Simulation summary

formula; space group; method; result
Cs₂LiVS₄; Fddd, orthorhombic; r²SCAN+rVV10; "Li NQCC (absolute value) 0.053 MHz; Li NQR frequency ν_NQR (highest line) 0.027 MHz; V_zz at the V nucleus 0.38 ×10²¹ V/m²; η of the EFG at V 0.23; V NQCC (absolute value) 0.478 MHz; V NQR frequency ν_NQR (highest line) 0.102 MHz"
La₂GaGe; P2₁/m, monoclinic; r²SCAN; "Ge NQCC (absolute value) 27.0 MHz; Ge NQR frequency ν_NQR (highest line) 4.33 MHz"